Simulation summary

Compound  Space group  System  expt.  Method  Remark  Result
orthorhombic MoRu₃ intermetallic  #25  -  -  DFT (PBEsol)  -  λ_e-ph 0.667; electronic mean free path ℓ at room temperature 4.851 nm
orthorhombic LaYAl₂ intermetallic  #38  same cell size and shape as LaYGa₂  -  DFT (r2SCAN)  -  λ_e-ph 0.400; electronic mean free path ℓ at room temperature 3.520 nm
Ag  Fm-3m  -  electron–phonon coupling constant 0.13 (recommended thermodynamic lambda)  DFT (PBEsol)  -  λ_e-ph 0.124; electronic mean free path ℓ at room temperature 52.86 nm
tetragonal Y₂ZnAl intermetallic  #123  -  -  DFT (PBEsol)  doubtful: two programs disagree under PBEsol  λ_e-ph 0.341
orthorhombic RuIr₃ intermetallic  #65  -  -  DFT (r2SCAN)  -  λ_e-ph 0.465; electronic mean free path ℓ at room temperature 7.376 nm
Si4C3Ge  P-43m  -  -  DFT (PBEsol)  doubtful  λ_e-ph 0.215; electronic mean free path ℓ at room temperature 14.35 nm
orthorhombic LaMg intermetallic  #74  -  -  DFT (PBEsol)  -  λ_e-ph 0.616; electronic mean free path ℓ at room temperature 3.437 nm
orthorhombic Au₂Al intermetallic  #36  -  -  DFT (PBEsol)  -  λ_e-ph 0.430; electronic mean free path ℓ at room temperature 10.39 nm
monoclinic Ru₂Rh intermetallic  #15  same cell size and shape as Ru₂Ni  -  DFT (r2SCAN)  -  λ_e-ph 0.332; electronic mean free path ℓ at room temperature 9.919 nm
Sc2HfRu3Si3  Amm2  -  -  DFT (r2SCAN)  -  λ_e-ph 0.435; electronic mean free path ℓ at room temperature 4.017 nm
cubic Zr₆CdAg intermetallic  #200  -  -  DFT (r2SCAN)  -  λ_e-ph 0.617; electronic mean free path ℓ at room temperature 2.972 nm
Mg6GaAl  Amm2  -  -  DFT (r2SCAN)  -  λ_e-ph 0.534; electronic mean free path ℓ at room temperature 9.584 nm
BaSrTa2O6  P4/mmm  +3.6% shear strain between [001] and [110]  -  DFT (PBEsol)  -  λ_e-ph 0.232; electronic mean free path ℓ at room temperature 16.04 nm
orthorhombic La₂AuGe (lanthanum gold germanide)  #38  same cell size and shape as La₂RhGe  -  DFT (PBEsol)  -  λ_e-ph 0.782; electronic mean free path ℓ at room temperature 2.476 nm
tetragonal TaRhNi₂ intermetallic  #119  -  -  DFT (r2SCAN)  doubtful  λ_e-ph 0.251
C54 TiGe2  Fddd  -  -  DFT (PBEsol)  -  λ_e-ph 0.266; electronic mean free path ℓ at room temperature 11.73 nm
Pt7Cu  Fm-3m  -  -  DFT (PBEsol)  -  λ_e-ph 0.400; electronic mean free path ℓ at room temperature 7.150 nm
cubic Cd₂Y intermetallic  #227  -  -  DFT (r2SCAN)  -  λ_e-ph 0.535; electronic mean free path ℓ at room temperature 3.739 nm
cubic MoSi (molybdenum silicide)  #198  -  -  DFT (r2SCAN)  doubtful  λ_e-ph 1.170; electronic mean free path ℓ at room temperature 1.358 nm
orthorhombic Ca₂AlSi (calcium aluminum silicide)  #38  same cell size and shape as Ca₂GaSi  -  DFT (PBEsol)  -  λ_e-ph 0.201; electronic mean free path ℓ at room temperature 8.694 nm
monoclinic Y₂CuAl₃ intermetallic  #8  -  -  DFT (r2SCAN)  -  λ_e-ph 0.428; electronic mean free path ℓ at room temperature 4.944 nm
orthorhombic Nb₃Al₅ intermetallic  #47  -  -  DFT (r2SCAN)  -  λ_e-ph 0.460; electronic mean free path ℓ at room temperature 6.646 nm
orthorhombic LiTiZnGa intermetallic  #47  same cell size and shape as MgTiZnGa  -  DFT (r2SCAN)  -  λ_e-ph 0.329; electronic mean free path ℓ at room temperature 6.520 nm
C54 titanium disilicide  #70  +2.4% uniaxial deformation along [001]  -  DFT (PBEsol)  -  λ_e-ph 0.278; electronic mean free path ℓ at room temperature 11.30 nm